| crystal | space group | functional | remark | bulk modulus divided by modulus of rigidity | longitudinal sound velocity vL [km/s] | transverse sound velocity [km/s] | average speed of sound [km/s] | Debye temperature TD [K] | minimum lattice thermal conductivity κ_min [W m⁻¹ K⁻¹] | experiment |
|---|---|---|---|---|---|---|---|---|---|---|
| YInGeS₄ | P2₁ | r²SCAN+rVV10 | - | 1.63 | 3.63 | 2.11 | 2.34 | 240 | 0.52 | - |
| Sr₂LaIr | Amm2 | r²SCAN+rVV10 | metallic, and in good metals electrons carry most of the heat | 2.28 | 2.98 | 1.57 | 1.75 | 156 | 0.30 | - |
| CaGeO3 wollastonite | P-1 | r²SCAN | - | 2.14 | 6.22 | 3.34 | 3.73 | 455 | 1.2 | longitudinal speed of sound 6.01 km/s (wollastonite), transverse speed of sound 3.31 km/s (wollastonite) |
| Sr₂InMoO₆ | P2₁/c | r²SCAN+U | - | 2.22 | 6.44 | 3.41 | 3.81 | 479 | 1.3 | - |
| Mg2Pd4Cu2B | I4/mmm | r²SCAN | metallic, and in good metals electrons carry most of the heat | 3.41 | 4.92 | 2.26 | 2.55 | 316 | 0.91 | - |
| TbHg₃ | P6₃/mmc | r²SCAN | metallic, and in good metals electrons carry most of the heat | 3.61 | 2.68 | 1.21 | 1.36 | 142 | 0.35 | - |
| MnCoNi₂ | P4/mmm | r²SCAN | metallic, and in good metals electrons carry most of the heat | 2.12 | 5.81 | 3.13 | 3.49 | 462 | 1.3 | - |
| Ti₂TaMn₃ | P4/mmm | r²SCAN | metallic, and in good metals electrons carry most of the heat | 1.65 | 5.33 | 3.09 | 3.43 | 424 | 1.1 | - |
| NiMn₅S₈ | F4̄3m | r²SCAN | metallic, and in good metals electrons carry most of the heat | 2.76 | 5.27 | 2.61 | 2.93 | 334 | 0.86 | - |
| BaGaN | Pmma | r²SCAN+rVV10 | metallic, and in good metals electrons carry most of the heat | 1.43 | 3.92 | 2.36 | 2.61 | 274 | 0.60 | - |
| BaPtZn₃ | Imma | r²SCAN | metallic, and in good metals electrons carry most of the heat | 2.73 | 3.47 | 1.72 | 1.93 | 204 | 0.48 | - |
| Pd₆Sb₂P | P6̄2m | r²SCAN | metallic, and in good metals electrons carry most of the heat | 10.1 | 3.92 | 1.16 | 1.32 | 154 | 0.53 | - |
| SrPdO₃ | P6₃mc | r²SCAN | - | 3.59 | 4.12 | 1.86 | 2.09 | 259 | 0.75 | - |
| V₆W₅Cr | Immm | r²SCAN | metallic, and in good metals electrons carry most of the heat | 3.00 | 5.09 | 2.44 | 2.75 | 338 | 0.95 | - |
| full-Heusler Rh₂MnGe | - | r²SCAN | metallic, and in good metals electrons carry most of the heat | 3.19 | 5.42 | 2.55 | 2.87 | 357 | 1.0 | - |
| Pd₈Cu₂Sn | C2/m | r²SCAN | metallic, and in good metals electrons carry most of the heat | 3.50 | 4.62 | 2.10 | 2.37 | 288 | 0.82 | - |